DFT results

formula, theory, result
"Ga_Si defect coordinated to 2 Ge and 2 Si at site 1 in plane 4 of Si0.5Ge0.5/a-Ti0.62(Si,Ge)0.38 junction sample 1", r2SCAN, dopant-induced volume change ΔV 1.32 Å3; E_res after dopant removal 0.00017 eV; magnitude of the residual volume change after removing the dopant 0.087 Å3
"W Σ11(332) GB with co-segregated interstitial B (site 2), interstitial O (site 3) and substitutional Si (loose site)", PET-MAD (a learned potential), segregation energy per defect -2.11 eV; specific grain-boundary energy -1.96 J m⁻²; grain boundary expansion 1.17 Å
the insertion of SiF(CH3) into H3Si-OH, "OrbMol (a learned potential, on PBE0 structures)", complex binding energy 37.97 kJ mol⁻¹; activation barrier for insertion -5.78 kJ mol⁻¹; Δ_rE -195.95 kJ mol⁻¹
Σ = 11 (113) boundary in cobalt containing one B interstitial at position 1 and one H interstitial at position 2, "LDA (SIESTA, relaxed, single-ζ)", RA product 0.5537 fΩ m²
"B for Si in plane 3 (site 1, with 4 Si as neighbours) at a contact of amorphous Ti0.50Si0.50 on Si, sample 3", "r²SCAN (our DFT code, unrelaxed)", segregation energy E_seg from the bulk -1.13 eV; electron barrier height shift 0.341 eV
oxygen chemisorbed on a one-atom-thick nickel overlayer on copper on the (0001) face of ruthenium at -4.9 percent strain, PET-MAD (a learned potential), adsorption energy ΔE_O at θ = 1/4 ML -3.97 eV; differential adsorption energy of oxygen on going from 1/4 to 1/2 monolayer -3.07 eV; O adsorption energy (θ = 1/2 → 1 ML) -1.47 eV; ω_⊥ of adsorbed O at θ = 1/4 ML 487 1/cm
"substitutional B on Si site 1 of plane 3, with 4 Si nearest neighbors, in sample 3 of an amorphous Zr0.50Si0.50 contact to Si", "r²SCAN (VASP, relaxed)", segregation energy E_seg from the bulk -0.469 eV; electron barrier height shift 0.550 eV; dopant-induced volume change ΔV -11.2 Å3
"substitutional Sb on Si site 1 of plane 4, with 4 Si nearest neighbors, in sample 14 of an amorphous Ti0.50Si0.50 contact to Si", a tunnelling model on HSE06 + spin-orbit coupling, log₁₀[ρ_c/(Ω cm²)] -9.45
"a (20-23) grain boundary in Ru, second form, with S for its roomy atom and S for its tight atom", PET-MAD (a learned potential), segregation energy per defect -0.616 eV; specific grain-boundary energy 0.995 J m⁻²; grain boundary expansion 1.02 Å
insertion reaction of InH with the ClH2Si-Cl bond, CCSD(T) at the basis limit, activation barrier for insertion 61.49 kJ mol⁻¹; Δ_rE -48.03 kJ mol⁻¹
F-doped Ru (11-22) GB (interstitial site 1), PET-MAD (a learned potential), segregation energy per defect -0.448 eV; specific grain-boundary energy 0.232 J m⁻²; grain boundary expansion 0.447 Å
Σ11(113) GB in Rh with interstitial H at site 1, "LDA (Quantum ESPRESSO, on a learned potential's structure)", segregation energy per defect -0.205 eV; specific grain-boundary energy 0.294 J m⁻²
"O2/Re(0001) (strain ε = -4.5%, θ_O = 1/2 ML)", PET-MAD (a learned potential), dissociation barrier of O2 0.00 eV; dissociative ΔE_ads of O2 -7.59 eV
Σ17(223) copper grain boundary with sulfur in interstice 1 and the host atoms at both the large-volume site and the small-volume site removed, PET-MAD (a learned potential), segregation energy per defect -0.734 eV; grain boundary expansion 0.875 Å
"P diffusion via the O–Ge–O path in a-SiO2 with Ge on the Si⁴⁺ site (model D, around site 1, ∠Si–O–Si = 112° and 124°)", HSE06, formation energy E_f relative to the atom in bulk crystalline Si 1.83 eV; migration barrier E_m 1.38 eV
the insertion of AlF into H3Sn-AsH2, ωB97M-V (PySCF), complex binding energy 11.34 kJ mol⁻¹; activation barrier for insertion 89.78 kJ mol⁻¹; Δ_rE -80.13 kJ mol⁻¹
Σ19(116) grain boundary in Cu with C in hole 1 and O in hole 3 and C for its roomy atom, PET-MAD (a learned potential), segregation energy per defect -1.03 eV; specific grain-boundary energy -0.476 J m⁻²; grain boundary expansion 0.755 Å
reaction of F3Si–OH with HF and CH3OH, "CCSD(T) (Psi4, basis: jun-cc-pV(T+d)Z, threshold: 0.0001)", ΔE‡ -0.308 eV; energy of products relative to reactants -0.275 eV
"amorphous Ti0.50(Si,Ge)0.50 contact to Si0.5Ge0.5 (sample 11) with one Ge atom in the film (site 3, coordinated to 1 Ti and 3 Ge) replaced by P", "a tunnelling model on r²SCAN (VASP, relaxed)", log₁₀[ρ_c/(Ω cm²)] -8.80
atomic oxygen on an Ir monolayer on Rh/Ir(111), BEEF-vdW (Quantum ESPRESSO), adsorption energy ΔE_O at θ = 1/4 ML -1.45 eV; differential adsorption energy of oxygen on going from 1/4 to 1/2 monolayer -1.19 eV; O adsorption energy (θ = 1/2 → 1 ML) -0.373 eV; ω_⊥ of adsorbed O at θ = 1/4 ML 455 1/cm
the insertion of SiH(SiH3) into H3Si-PH2, CCSD(T) at the basis limit, complex binding energy 113.77 kJ mol⁻¹; activation barrier for insertion -31.86 kJ mol⁻¹; Δ_rE -234.45 kJ mol⁻¹
(10-11) grain boundary in Ru with interstitial O at site 2 and substitutional O at the tight site (2-fold supercell), PET-MAD (a learned potential), segregation energy per defect -0.726 eV; specific grain-boundary energy -0.484 J m⁻²; grain boundary expansion 0.661 Å
C-doped Ru (10-13) GB (interstitial site 1), "r²SCAN (our DFT code, on a learned potential's structure, coarse mesh)", segregation energy per defect -1.09 eV
"C_Ge defect at film site 3 of Ge/a-Ni0.50Ge0.50 interface sample 1 (coordination environment: 1 Ni, 3 Ge)", "PET-MAD (a learned potential, unrelaxed)", segregation energy E_seg from the bulk 0.119 eV